Calculated properties

When orthorhombic MoHg2TlF6 in Immm is calculated with r²SCAN+U, the energy above hull is 101 meV/atom, the density is 6.32 g/cm³ and the formation energy with spin-orbit coupling is -1.941 eV/atom.